compound	space group	case	theory	remark	result
mercury zinc sulfide (Hg3ZnS4)	P-43m, no. 215	-	PET-OMAD-S (machine-learned potential)	-	mean lattice thermal conductivity at 300 K 0.976 W/(m K); mean lattice thermal conductivity at 300 K with a single isotope of each element 0.982 W/(m K)
SrCa2LaIr	P4/mmm	-	PET-OMat-S (machine-learned potential)	-	shear modulus (Hill average) 18.69 GPa; Young's modulus (Hill average) 47.28 GPa; elastic constant C11 57.42 GPa; elastic constant C12 17.22 GPa; elastic constant C13 17.42 GPa; elastic constant C33 87.28 GPa
CdMgS2	Pmn21	-1.2% uniaxial strain along [001]	r2SCAN+D3(BJ)-ATM	-	energy relative to the unstrained cell 0.292 meV/atom; uniaxial stress, positive in tension -0.321 GPa
intermetallic Ru2CoAl3	P4/mmm, no. 123	-	DFT-HSE06	without LO-TO splitting	highest zone-center phonon frequency 395 cm⁻¹
Na2AlF5	P4/mmm	-	DFT (LDA)	without LO-TO splitting	highest zone-center phonon frequency 804 cm⁻¹
MnRu2Ga	R-3m	-	vdW-DF2	-	density of states within about 0.4 eV of the Fermi level 0.477 states/eV per atom; largest spin moment on one atom 2.607 μB
BaSrNi2O6	Fm-3m	-	rev-vdW-DF2+SOC	doubtful: it includes the strain energy of another functional's geometry	energy of mixing from SrNiO3 and BaNiO3 in the Pm-3m structure 5.746 meV/atom
Be2Sn2P3As	C2, no. 5	-	DFT-HSE06	-	lattice constant a 12.21 Å; lattice constant b 5.444 Å; lattice constant c 5.444 Å; density 4.335 g/cm³; mean distance to the nearest neighbour 2.280 Å; β of the conventional cell 116.3 °
Mo3C2	C2/m	-	DFT-HSE06	-	density of states within about 0.2 eV of the Fermi level 0.429 states/eV per atom
vanadium palladium selenide (VPd3Se4)	P-43m, no. 215	-	DFT-r2SCAN	without LO-TO splitting	highest zone-center phonon frequency 326 cm⁻¹
InGa3P3As	Amm2	+1% uniaxial strain along [001]	DFT-PBEsol	without LO-TO splitting	highest zone-center phonon frequency 355 cm⁻¹
Ta2Nb2Pt	Cm	-	DFT-PBEsol	-	lowest optical phonon at the zone centre (negative if imaginary) 105.2 cm⁻¹
HInSe2	R3m, no. 160	-	MACE-MPA-0 (machine-learned potential)	without LO-TO splitting	highest zone-center phonon frequency 1919 cm⁻¹
ZrTeH2	R3m	-	RPA@r2SCAN	-	formation energy -0.6 eV per atom
GeGa2O4	Ama2, no. 40	-	MACE-MPA-0 (machine-learned potential)	-	volume 15 Å³ per atom
zinc selenogallate (ZnGa2Se4)	P-42m, no. 111	-	r2SCAN+D3(BJ)	-	formation energy -0.8 eV per atom
intermetallic Zr5In	Cmmm, no. 65	-	DFT-r2SCAN	-	lowest optical phonon at the zone centre (negative if imaginary) 105.1 cm⁻¹
LiSr2O6I	R-3	-	HSE06+BSE	-	binding energy of the lowest direct exciton 1.343 eV; refractive index at 589 nm with excitons 1.928
intermetallic CaLaTi4Ir6	I4/mmm, no. 139	-	LAK	-	density of states within about 0.4 eV of the Fermi level 0.459 states/eV per atom
BeAl2SiAs4	I-42m	-	HISS	-	computed smallest direct gap 2.106 eV
CaAg2SiTe4	I-42m, no. 121	-	EV93	-	computed smallest direct gap 1.607 eV
CaAuAlSi2	I-4m2	-	AM05	-	lowest optical phonon at the zone centre (negative if imaginary) -84.90 cm⁻¹
Li5Se	P-62m	-	MACE-MPA-0 (machine-learned potential)	without LO-TO splitting	highest zone-center phonon frequency 398 cm⁻¹
FeCd2Ag	P4/mmm	+3% biaxial strain in the (001) plane, other dimensions held	PBEsol+SOC	-	density of states within about 0.2 eV of the Fermi level 0.616 states/eV per atom; largest spin moment on one atom 2.680 μB; largest orbital moment on one atom, in size 0.095 μB
LaFeMoC2	I-4m2	-	TM	-	computed band gap 0.0 eV
intermetallic ZrVIr	Imma, no. 74	-	DFT-PBEsol	-	resistivity at 300 K 31 μΩ cm
Y6TeO12	R-3, no. 148	-	DFT-PBEsol	without LO-TO splitting	highest zone-center phonon frequency 679 cm⁻¹
Na4RaP2	R-3m	-	DFT-HSE06	-	lattice constant a 4.911 Å; lattice constant c 26.31 Å; density 3.445 g/cm³; mean distance to the nearest neighbour 2.974 Å
intermetallic BaNi3Li2	P6/mmm, no. 191	cell parameters taken from BaNi3Zn2	rev-vdW-DF2	-	density of states within about 0.2 eV of the Fermi level 0.424 states/eV per atom; largest spin moment on one atom 0.000 μB
magnesium cadmium zinc sulfide (Mg2Cd2ZnS5)	Imm2, no. 44	-	M06-SX	-	computed smallest direct gap 3.191 eV
SrTaNO2	P4mm, no. 99	-	SCAN	-	hole mass (harmonic mean over directions) 0.528 m_e
Ag2IrNiCu2Al2	P-4m2, no. 115	-	DFT-r2SCAN	-	resistivity from phonons at 300 K (in the basal plane) 10.84 μΩ cm; resistivity from phonons at 300 K (along c) 6.652 μΩ cm; electron-phonon coupling constant λ 0.238; electrons' mean free path at 300 K 13.99 nm